Computed values

The (001) surface of RbBeF3 [P212121] (6.3 Å film) was studied in GGA-PBEsol, where its theoretical minimum direct band gap equals 6.555 eV.

Within HSE, the Cd<sub>B</sub> defect in Mg<sub>3</sub>BN<sub>3</sub> [No. 123] (1 in every 4 substituted) (remark: doubtful: it includes the strain energy of another functional's geometry) is found to have a substitution energy E<sub>sub</sub> of 5.37 eV.

Within GGA-PBEsol, Zn<sub>3</sub>SiGe<sub>2</sub>C<sub>3</sub>S<sub>3</sub> [No. 157] is found to have a crystal density of 4.765 g cm⁻³, an average distance from each atom to its closest neighbor of 2.047 Å, a unit-cell parameter a of 5.821 Å, a cell length c of 5.958 Å, an average distance from Ge to its 3 nearest neighbors of 2.037 Å and an average distance from Si to its 3 nearest neighbors of 1.929 Å.

Zn<sub>4</sub>La<sub>3</sub>Mg [No. 166] was studied in r²SCAN, where its density of states N(E) averaged over approximately E<sub>F</sub> ± 0.2 eV equals 0.755 states/eV per atom.

The (001) surface of Mg8Ga [I4/mmm] (4.4 Å film) was studied in r²SCAN, where its surface formation energy equals 0.78 J/m2.

In<sub>4</sub>Rh<sub>5</sub>Mn [No. 123] was studied in GGA-PBEsol, where its density of states N(E) averaged over approximately E<sub>F</sub> ± 0.2 eV equals 0.431 states/eV per atom, its degree of spin polarisation around E<sub>F</sub> equals 15.33 %, its arithmetic mean of the Voigt and Reuss shear moduli equals 63.97 GPa, its Hill-averaged Young's modulus equals 171.4 GPa, its elastic stiffness c11 equals 227.8 GPa and its elastic stiffness c12 equals 144.0 GPa.

A thin (110)-oriented layer of In<sub>5</sub>Ag (ca. 9 Å thick, outermost indium exchanged for cadmium) was studied in v2-sregTM (remark: doubtful), where its density of states N(E) averaged over approximately E<sub>F</sub> ± 0.2 eV equals 0.405 states/eV per atom.

Within GGA-PBEsol, the neutral V<sub>Cu</sub> defect in Cu<sub>2</sub>BaSi [No. 166] (32-atom host supercell) is found to have a density of states N(E) averaged over approximately E<sub>F</sub> ± 0.4 eV of 0.463 states/eV per atom.

In substituting for Sn (site 2 of 3) in VSn3S6Se2 [P2/m] (1 in 6) was studied in r2SCAN+D3(BJ), where its density of states N(E) averaged over approximately E<sub>F</sub> ± 0.4 eV equals 0.315 states/eV per atom, its degree of spin polarisation around E<sub>F</sub> equals 48.32 %, its net spin magnetic moment per cell equals 1.304 μB and its maximum site-projected spin moment equals 1.077 μB.

The neutral V<sub>Sb</sub> defect (8-fold site) in KCsSb<sub>3</sub> [No. 69] (30-atom host supercell) was studied in r²SCAN, where its average nearest-neighbor outward relaxation at the defect site equals 0.173 Å and its largest displacement magnitude among host-lattice atoms equals 0.176 Å.

Within HSE, the (10-10) surface of Zn<sub>2</sub>MgO<sub>3</sub> [No. 164] (10.4 Å thin film) is found to have an average distance from each atom to its closest neighbor of 1.966 Å, a slab thickness between the outermost nuclei of 9.323 Å and a shortest interatomic distance d<sub>min</sub> of 1.868 Å.

Within HSE, MgAsTe<sub>2</sub>Br [No. 12] is found to have an average distance from As to its 5 nearest neighbors of 2.898 Å.

The neutral V<sub>Ni</sub> defect in CuNi<sub>4</sub>Zr [No. 216] (24-atom host supercell) was studied in r2SCAN+rVV10, where its density of states N(E) averaged over approximately E<sub>F</sub> ± 0.4 eV equals 0.724 states/eV per atom.

Hf substituting for Ta in GdTaO4 [P2/c] (25% Hf) was studied in GGA-PBEsol, where its unit-cell parameter a equals 5.170 Å, its unit-cell parameter b equals 5.455 Å, its cell length c equals 5.336 Å, its mean distance between the dopant and its 6 nearest neighbours equals 2.102 Å and its lattice volume change on a per-atom basis equals 0.294 %.

Within HSE, the neutral V<sub>Ta</sub> defect in TaLaCa<sub>2</sub>N<sub>4</sub> [No. 31] (32-atom host supercell) is found to have a theoretical maximum gap around the Fermi energy of 1.236 eV, a theoretical E<sub>LUMO</sub> − E<sub>HOMO</sub> of 1.236 eV, a net spin magnetic moment per cell of 5 μB and a maximum site-projected spin moment of 0.874 μB.

CrLiRbO<sub>4</sub> [No. 173] was studied in DD-r2SCANH, where its theoretical maximum gap around the Fermi energy equals 6.519 eV and its theoretical E<sub>LUMO</sub> − E<sub>HOMO</sub> equals 6.519 eV.

Within r²SCAN, Pb substituting for Mg (site 4 of 4) in Ca3Mg7Ag4 [C2/m] (1 in 21) is found to have a density of states N(E) averaged over approximately E<sub>F</sub> ± 0.4 eV of 0.484 states/eV per atom.

AlMnSi [No. 107] was studied in r²SCAN, where its bulk modulus K equals 189 GPa.

GaAl<sub>2</sub>In<sub>3</sub>P<sub>6</sub> [No. 8] was studied in evGW@r2SCAN, where its theoretical energy band gap equals 2.02 eV.

Bi<sub>3</sub>Se<sub>4</sub> [No. 166] was studied in PBEsol+D3(BJ), where its density of states N(E) averaged over approximately E<sub>F</sub> ± 0.4 eV equals 0.361 states/eV per atom.

The Hf<sub>Ti</sub> defect in TiZrSi<sub>2</sub>O<sub>8</sub> [No. 8] (1 in every 4 substituted) was studied in r2SCAN+D3(BJ)-ATM, where its substitution energy E<sub>sub</sub> equals -1.43 eV.

Within GGA-PBEsol, Ti<sub>3</sub>WO<sub>8</sub> [No. 71] is found to have a density of states N(E) averaged over approximately E<sub>F</sub> ± 0.4 eV of 0.531 states/eV per atom and a maximum site-projected spin moment of 0.000 μB.

A thin (100)-oriented layer of SnRu<sub>2</sub>Mg<sub>2</sub> (~10 Å thick, indexed on the ordered crystal's axes, outermost Mg replaced by Cd) was studied in HSE, where its theoretical energy band gap equals 0.00 eV.

Within r2SCAN+SOC, the (10-11) surface of PdPt<sub>2</sub>Si<sub>4</sub> [No. 166] (9.9 Å thin film) (remark: doubtful: it includes the strain energy of another functional's geometry) is found to have a surface formation energy of 1.08 J/m2.

The (11-20) surface of BaKSb [No. 194] (11.9 Å thin film) was studied in HSE, where its average distance from each atom to its closest neighbor equals 3.513 Å, its slab thickness between the outermost nuclei equals 9.403 Å and its shortest interatomic distance d<sub>min</sub> equals 3.353 Å.

Within LDA, HgP<sub>2</sub> [No. 96] is found to have a theoretical minimum direct band gap of 1.259 eV.

Within CAM-B3LYP, the C<sub>N</sub> defect (site 2 of 3) in Al<sub>2</sub>B<sub>4</sub>N<sub>5</sub>P [No. 1] (1 in every 15 substituted) (remark: doubtful: the moment doesn't fit the electron count, so bands are partly filled on this k-mesh) is found to have a theoretical maximum gap around the Fermi energy of 2.617 eV, a theoretical E<sub>LUMO</sub> − E<sub>HOMO</sub> of 0.000 eV, a net spin magnetic moment per cell of 0.750 μB and a maximum site-projected spin moment of 0.284 μB.

A neutral As vacancy in Sr4As2Te [I41/amd] (28-atom cell) was studied in r²SCAN, where its theoretical E<sub>LUMO</sub> − E<sub>HOMO</sub> equals 0.000 eV.

KHI2 [I4/mcm] was studied in LDA, where its reciprocal of the direction-averaged inverse hole effective mass equals 0.632 m0, its arithmetic mean of the Voigt and Reuss shear moduli equals 6.73 GPa, its Hill-averaged Young's modulus equals 17.76 GPa, its elastic stiffness c11 equals 33.32 GPa and its elastic stiffness c12 equals 17.24 GPa.

AlAg<sub>4</sub>Au [No. 65] was studied in r2SCAN+SOC, where its average volume per atom equals 16.8 Å³ per atom.

Within LDA, Cd substituting for Al in Y3AlC3 [Pmma] (1 in 4) is found to have a density of states N(E) averaged over approximately E<sub>F</sub> ± 0.4 eV of 0.330 states/eV per atom.

Within HSE, Br substituting for S (site 1 of 2) in Pb5S2SeTe2 [Imm2] (10% Br) is found to have a theoretical E<sub>LUMO</sub> − E<sub>HOMO</sub> of 0.000 eV.